Computed values

Q: What does r2SCAN give for orthorhombic niobium cadmium boride (Nb15CdB16) (Cmm2, orthorhombic)?
A: The net spin moment is 0.00 Bohr magnetons per atom.

Q: What does r2SCAN give for the (100) face of tetragonal Cu7AuP8N16 (I-4, tetragonal)?
A: The work function is 5.39 eV.